Calculations on a Si dangling bond (backed by two Si and one Ge) with N in place of the Si near the interface of SiO2 on Si0.5Ge0.5(001) strained to Si (0.8 Å into the Si0.5Ge0.5 from interface 2) with TASK (remark: one site in one model; one charge is only metastable; the same calculation in HSE06 missed its lab check) yield a Fermi level position above the Si<sub>0.5</sub>Ge<sub>0.5</sub> VBM where the stable charge state changes between 0 and -1 of 0.82 eV.
Calculations on a Si vacancy near the interface of pseudomorphic Si<sub>0.5</sub>Ge<sub>0.5</sub> on Si(001) (4.8 Å into the Si from interface 1, at a site bonded to 4 Si) with HSE06 (remark: one site in one model; one charge is only metastable; a nearby site is lower; a lower state of another sort isn't counted; this method missed its lab check) yield a Fermi level position above the Si<sub>0.5</sub>Ge<sub>0.5</sub> VBM where the stable charge state changes between +2 and +1 of -0.39 eV, a trap level (+2/+1) below E<sub>C</sub> of Si<sub>0.5</sub>Ge<sub>0.5</sub> of 1.12 eV, a +2/+1 CTL with respect to the VBM of Si of 0.13 eV and a thermodynamic transition level (+2/+1), energy below the conduction band minimum of Si of 1.00 eV.
Calculations on an interstitial H defect in the near-interface region of a HfO<sub>2</sub>/SiO<sub>2</sub>/Si<sub>0.5</sub>Ge<sub>0.5</sub>(001) stack with the Si<sub>0.5</sub>Ge<sub>0.5</sub> strained to match Si (depth 1.3 Å into a-SiO<sub>2</sub> above interface 1, the upper Si<sub>0.5</sub>Ge<sub>0.5</sub>(001) face, Si coordination 1 at charge +1 and 1 at charge -1) with HISS (remark: one site in one model; a metastable level in HSE06; its rebonding leaves an atom further out short of a bond; not converged with the cell's size; the same calculation in HSE06 missed its lab check) yield a Fermi level position above the Si<sub>0.5</sub>Ge<sub>0.5</sub> VBM where the stable charge state changes between +1 and 0 of 0.12 eV.